Simulation summary

Formula; Symmetry; System; Functional; Remark; Result
interstitially dissolved Cl in the subsurface region of Al3Sc(111) terminated by Al and Sc; -; Cl: 1.1 at./nm², strongest-binding site 2.15–4.3 Å deep; r²SCAN+rVV10 on rescaled rev-vdW-DF2 geometries; "the same calculation in rev-vdW-DF2 missed its lab check on pure metals; a host atom moved far off its site"; "chlorine incorporation energy for μ_Cl = E(HCl) − ½ E(H2) (gas-phase references, negative if exothermic) 3.76 eV; energy with respect to surface-adsorbed Cl 5.48 eV"
GaN(0001) fully covered by OH and H2O in a 3:1 ratio, one per top Ga site; -; reaction O-H* + SiMe3(NMe2) → O-SiMe3* + HNMe2 (SiMe3(NMe2) = (dimethylamino)trimethylsilane), 10 Pa gas pressure, 1.05 nm² cell; transition-state theory on r²SCAN+rVV10; "this method missed its lab check on sticking probabilities; the polar slab has an unscreened field; the saddle may be that of another motion; the slab has a lower form; with estimated vibrations"; "log10 of the site-normalised net rate (s⁻¹) at 150 °C, parallel reactions not considered -14.1; log10 of the site-normalised net rate (s⁻¹) at 250 °C, parallel reactions not considered -12.3; log10 of the site-normalised net rate (s⁻¹) at 350 °C, parallel reactions not considered -11.1; log10 of the site-normalised net rate (s⁻¹) at 450 °C, parallel reactions not considered -10.3"
rock salt Zn0.67Mg0.33O with Y on 4.17% of the cation sites and compensating vacancies on 2.08% of the cation sites; -; stress-free, one quasi-random Zn29Mg16Y2O48 cell; r²SCAN; not checked against measurements; a-axis lattice constant 4.277 Å
bare TiN(100); -; 1,3-dimethylimidazol-2-ylidene adsorbed, 1.16 nm² cell, gas at 10 Pa; transition-state theory on r²SCAN+rVV10; not checked against measurements; log10 θ_eq of the intact molecule at 250 °C, neglecting reactions -0.1
gas-phase dissociative electron attachment e⁻ + SnEtCl2 → SnEtCl⁻ + Cl; -; -; B2GP-PLYP-D3(BJ)//ωB97X-D3(BJ); not checked against measurements; thermodynamic threshold (T = 0 K) 1.35 eV
free-standing 1T-HfSe2 monolayer with Mo at the Hf site; -; -; dielectric-dependent range-separated hybrid r²SCAN; "depends on the cell's size; such values missed their lab check"; "trap level E_t − E_v (2+/0) -0.01 eV; trap depth E_c − E_t (2+/0) 2.07 eV; CTL (+2/0) w.r.t. vacuum -6.50 eV"
splitting of surface-bound Si2H6 into 2 surface-bound SiH3 fragments on molybdenum(110) with a pre-existing fluorine coverage of 10.7 atoms per nm²; -; slab cell with a surface area of 1.12 nm²; optB88-vdW//rev-vdW-DF2; "the same calculation in rev-vdW-DF2 missed its lab check on clean surfaces' barriers; the layer rearranges into a higher form than its reference, and a lower one may exist; an adsorbed state may be short-lived; it may split as it lands; the layer has a lower arrangement that the search missed; only an estimate, as no saddle converged; further bonds break past the saddle"; energy barrier for the surface reaction from the adsorbed initial state 0.56 eV
W (110), bare; -; "MoCl5 adsorbed on a full inhibitor layer of 1-hexyne (bound by BuCCH → C6H9* + ½ H2; 5.4 per nm²), in-plane cell area 1.48 nm²"; transition-state theory on optB88-vdW//r²SCAN+rVV10; "not checked against measurements; the adsorbed precursor is ionized, so this holds only at about one per cell; with estimated vibrations"; "Arrhenius activation energy for molecular desorption (400 °C) 1.07 eV; log10 k_des (k_des in s⁻¹) for desorption of the intact molecule at 250 °C 6.5; log10 k_des (k_des in s⁻¹) for desorption of the intact molecule at 400 °C 8.9; log10 k_des (k_des in s⁻¹) for desorption of the intact molecule at 550 °C 10.3"
gas-phase abstraction reaction of AlCl3 with CH3 to give AlCl2 and CH3Cl; -; -; transition-state theory with Eckart tunneling on ωB97M-V//ωB97X-D3(BJ); -; "decadic logarithm of the reaction rate constant in cm³ per molecule per second at 100 °C in the high-pressure limit -31.3; decadic logarithm of the reaction rate constant in cm³ per molecule per second at 200 °C in the high-pressure limit -27.4; decadic logarithm of the reaction rate constant in cm³ per molecule per second at 300 °C in the high-pressure limit -24.8; decadic logarithm of the reaction rate constant in cm³ per molecule per second at 400 °C in the high-pressure limit -22.9"
an interstitial N2 molecule in amorphous InGaZnO4 of low density (5.24 g/cm³); -; at a site beside a void where it rests at charge 0 as an N2 molecule, with N bonded to no metal, and N bonded to In at 2.61 Å, Fermi level at the conduction band minimum, against N2 gas; DD-PBE0; "a learned potential made the glass; not checked against measurements; without dispersion; one site in one model"; charged-state formation energy (q = 0) 0.18 eV
amorphous SiO2 with 4.1 Si-CH3 per nm²; -; "C atom (in a molecule with no bond to the surface; bonded to 2 H, C and Si) of intact adsorbed (3-aminopropyl)triethoxysilane, coverage 0.69 per nm²"; HSE06 ΔSCF on r²SCAN+rVV10 geometries; "not checked against measurements; one small patch, and a learned potential made the glass"; core-level C 1s binding-energy shift (relative to C bonded to 2 H, C and Si in gaseous APTES) -0.65 eV
free-standing wurtzite (P6_3mc) AlN(10-10) slab with 4 cation layers; -; clean surface; r²SCAN+rVV10; not checked against measurements; "in-plane surface stress τ in the direction of the 3.10 Å cell vector (positive in tension) -2.79 N/m; surface stress component perpendicular to the 3.10 Å axis (positive in tension) -1.08 N/m; abs. shear surface stress (along the 3.10 Å cell axis) 0.00 N/m"
amorphous mixed oxide of indium, gallium and zinc in the atomic proportions 2:3:1; -; "Ga atom (bonded to 4 O; 2.49 Å from the defect) at interstitial H (charge -1; as H on metal; nearest metals Ga at 1.6 Å, Zn at 1.7 Å, Ga at 2.5 Å, Ga at 3.0 Å and In at 3.0 Å)"; r²SCAN; "not checked against measurements; a learned potential made the glass; usually not the lowest form at this charge; includes a lasting rearrangement of the glass; without the cell's charged background, about 0.2 eV higher per unit of positive charge; with the core hole its sign may differ"; "ΔE_B(Ga 1s, initial state) with respect to the pristine-film Ga average 0.05 eV; Ga 1s BE shift (initial state only, same atom, defective minus pristine) 0.14 eV"
one Cd atom on free-standing monolayer 1H-WSe2 with one Se vacancy in the upper face; -; at the transition state for passing through; r²SCAN+rVV10; -; "z coordinate relative to the sheet's mid-plane -2.00 Å; Bader charge of Cd 0.56 e; Hirshfeld moment on Cd 0.09 μB; net spin magnetization 2 μB; shortest Cd-Se distance 2.37 Å; shortest Cd-W distance 2.71 Å"
ordered Hf0.5Zr0.5O2; Pc, No. 7; iron at the hafnium position (Fe(Hf)), polar orthorhombic phase, Hf and Zr in alternate (001) planes, charge 0, spin 3, about C1 symmetry, nucleus: O with 1 Hf at 2.04 Å, 1 Fe at 2.07 Å and 1 Zr at 2.15 Å, 2.07 Å from the atom with the most spin; r²SCAN on HSE06 geometries; a lower, rearranged state exists; "¹⁷O quadrupole coupling constant -1.41 MHz; integrated spin magnetization in the atom's Voronoi volume 0.208 electrons"
clean Si(001)-2×1; -; reaction GeH3C4H9(g) → GeH2C4H9* + H* (dissociative adsorption) at the two atoms of one dimer (bare Si and bare Si), 2.36 nm² cell; HSE06-D3(BJ)//r²SCAN+rVV10; r2SCAN+rVV10 missed its lab check on barriers; "ΔE‡ (from the adsorbed state) 0.32 eV; apparent barrier referenced to separated reactants -0.70 eV; activation energy of the reverse reaction 2.14 eV"